Computed values

RPBE on rescaled rev-vdW-DF2 geometries gives one C atom filling a monovacancy 4.6 Å beneath the Nb(110) surface (structural relaxation displaces carbon from the site) (remark: the same calculation in rev-vdW-DF2 missed its lab check on pure metals) a substitution energy E_subst with CH4 gas minus 2 H2 as the C source and solid Nb as the Nb sink of 3.22 eV.
HSE06 on r2SCAN geometries predicts that a Zn atom (bonded to 5 O; 3.23 Å from the defect) at interstitial H (charge -1; as H on metal; nearest metals Zn at 1.7 Å, In at 1.8 Å, Ga at 2.8 Å, In at 3.2 Å and Zn at 3.2 Å) in a-In–Ga–Zn–O with cation ratio In:Ga:Zn = 1:3:2 (remark: such values missed their lab check; a learned potential made the glass; the structure isn't a minimum in HSE06; usually not the lowest form at this charge) has a ⁶⁷Zn NMR quadrupolar coupling parameter C_Q of -16.6 MHz.
rev-vdW-DF2 predicts that the splitting of surface-bound NH into hydrogen and nitrogen adatoms on the (110) face of molybdenum already carrying 7.1 NH per square nanometer (A = 1.12 nm²) (remark: this method missed its lab check on clean surfaces' barriers; the layer rearranges into a higher form than its reference, and a lower one may exist; the layer has a lower arrangement that the search missed; the search may have missed a lower arrangement of the layer) has an E_TS − E_IS, with the adsorbed reactant as initial state of 1.21 eV.
r2SCAN + Landauer transport predicts that the Σ41 (540)[001] symmetric tilt grain boundary in CsCl-type RhAl (remark: this method missed its lab check on pure metals' clean boundaries; a lower structure may exist) has an AR of 1.60 fΩ m², an average electron reflection coefficient of 40.1 % and a G/A (Landauer) of 0.2506 ×10¹⁵ S/m².
ωB97M-V//r2SCAN+rVV10 predicts that the reaction Hf* + 4 F* + Hacac(g) → Hf vacancy + HfF3(acac)(g) + HF(g) at a top Hf atom (originally bonded to 6 F) on amorphous HfF4 model (cell area 1.39 nm²) (remark: r2SCAN+rVV10 missed its lab check on which materials etch; one site of one small amorphous model) has an overall reaction energy, normalized per atom removed of 2.68 eV.
DFT-r2SCAN gives Al3Pt2 (P-3m1) (remark: not checked against measurements) a S_F, summed over both spins of 17.8 Å⁻², a ⟨v_F⟩ of 10.8 ×10⁵ m/s and a density of states at the Fermi level of 0.166 states/(eV atom).
scalar-relativistic r2SCAN gives an isolated pair of neutral F and La atoms (lowest electronic state found) an E_HOMO at R = 0.6 Å of -3.34 eV, an E_HOMO at R = 0.7 Å of -3.41 eV, an E_HOMO at R = 0.8 Å of -2.99 eV, an E_HOMO at R = 0.9 Å of -2.93 eV, an E_HOMO at R = 1 Å of -2.36 eV and an E_HOMO at R = 1.1 Å of -2.35 eV.
HSE06 on r2SCAN geometries predicts that an O atom (bonded to 3 In at 2.05 to 2.18 Å) in a-In-Zn-O (cation ratio In:Zn = 5:1) (sample 2, generated by quenching, no defect introduced) (remark: such values missed their lab check; a learned potential made the glass) has an electric quadrupole coupling constant C_Q of the O-17 nucleus of 4.45 MHz.